Simulation summary

r²SCAN run on Au4K5O8F (#83) finished: modulus of elasticity in shear = 20 GPa, Young's modulus = 53 GPa
r²SCAN run on Re2LaSi2C (#123), NSP calculation finished: modulus of elasticity in shear = 116 GPa, Young's modulus = 291 GPa